Computed values

With GGA-PBEsol, we obtain for W3Mo2 (1 0 0) [C2/m] (3.5 Å film) an average nearest-neighbor distance of 2.468 angstrom, a vertical distance between the film's topmost and bottommost nuclei of 2.110 angstrom and a minimum atomic pair distance r_min of 2.418 angstrom.

Calculations on Ga3PAs2 (1 0 0) [Imm2] (5.9 Å film) with GGA-PBEsol yield an average nearest-neighbor distance of 2.379 angstrom, a vertical distance between the film's topmost and bottommost nuclei of 4.467 angstrom and a minimum atomic pair distance r_min of 2.325 angstrom.

With GGA-PBEsol, we obtain for LaNiBP (1 0 0) [P4/nmm] (8.1 Å film) an average nearest-neighbor distance of 2.144 angstrom, a vertical distance between the film's topmost and bottommost nuclei of 6.572 angstrom and a minimum atomic pair distance r_min of 1.877 angstrom.

With GGA-PBEsol, we obtain for the (110) surface of Co3Ni [P4/mmm] (6.9 Å film) an average nearest-neighbor distance of 2.384 angstrom, a vertical distance between the film's topmost and bottommost nuclei of 5.085 angstrom and a minimum atomic pair distance r_min of 2.377 angstrom.

With GGA-PBEsol, we obtain for WMoSi4 (1 0 0) [C2/m] (3.9 Å film) an average nearest-neighbor distance of 2.497 angstrom, a vertical distance between the film's topmost and bottommost nuclei of 2.457 angstrom and a minimum atomic pair distance r_min of 2.457 angstrom.

Calculations on the (010) surface of BiSb3Se2Te4 [Cm] (4.2 Å film) with GGA-PBE yield an average nearest-neighbor distance of 2.706 angstrom, a vertical distance between the film's topmost and bottommost nuclei of 5.023 angstrom and a minimum atomic pair distance r_min of 2.578 angstrom.

With GGA-PBEsol, we obtain for Ca2Y2CAs2 (11-20) [P-6m2] (4.2 Å film) an average nearest-neighbor distance of 2.554 angstrom, a vertical distance between the film's topmost and bottommost nuclei of 2.474 angstrom and a minimum atomic pair distance r_min of 2.244 angstrom.

Calculations on SnPbSTe (11-20) [R3m] (8.8 Å film) with GGA-PBE yield an average nearest-neighbor distance of 2.768 angstrom, a vertical distance between the film's topmost and bottommost nuclei of 6.879 angstrom and a minimum atomic pair distance r_min of 2.633 angstrom.

With r2SCAN+rVV10, we obtain for a sheet of MnPS3 [C2/m] (2 layers) (remark: not the ground state) an average nearest-neighbor distance of 2.147 angstrom, a geometric thickness (center to center of the outermost atoms) of 9.749 angstrom and a mean interlayer d-spacing of 6.508 angstrom.

Calculations on AlBN2 (11-20) [P3m1] (7.1 Å film) with GGA-PBEsol yield an average nearest-neighbor distance of 1.592 angstrom, a vertical distance between the film's topmost and bottommost nuclei of 5.992 angstrom and a minimum atomic pair distance r_min of 1.437 angstrom.

Calculations on the (110) surface of orthorhombic tridymite (SiO2) [C2221] (8.7 Å film) with GGA-PBEsol yield an average nearest-neighbor distance of 1.617 angstrom, a vertical distance between the film's topmost and bottommost nuclei of 5.433 angstrom and a minimum atomic pair distance r_min of 1.589 angstrom.

Calculations on K2PtS2 (0 1 0) [Immm] (10.3 Å film) with LDA yield an average nearest-neighbor distance of 2.628 angstrom, a vertical distance between the film's topmost and bottommost nuclei of 9.703 angstrom and a minimum atomic pair distance r_min of 2.346 angstrom.

With LDA, we obtain for WAs (1 1 0) [I41md] (4.7 Å film) an average nearest-neighbor distance of 2.532 angstrom, a vertical distance between the film's topmost and bottommost nuclei of 3.923 angstrom and a minimum atomic pair distance r_min of 2.509 angstrom.

With GGA-PBEsol, we obtain for the (001) surface of FeSi-type RuSi [P213] (7.0 Å film) an average nearest-neighbor distance of 2.413 angstrom, a vertical distance between the film's topmost and bottommost nuclei of 5.424 angstrom and a minimum atomic pair distance r_min of 2.404 angstrom.

With GGA-PBEsol, we obtain for the (11-20) surface of Pb3SSeTe [P3m1] (4.3 Å film) an average nearest-neighbor distance of 2.787 angstrom, a vertical distance between the film's topmost and bottommost nuclei of 2.392 angstrom and a minimum atomic pair distance r_min of 2.692 angstrom.

Calculations on Ti2SiGe (1 0 0) [C2/m] (4.4 Å film) with GGA-PBE yield an average nearest-neighbor distance of 2.634 angstrom, a vertical distance between the film's topmost and bottommost nuclei of 2.244 angstrom and a minimum atomic pair distance r_min of 2.619 angstrom.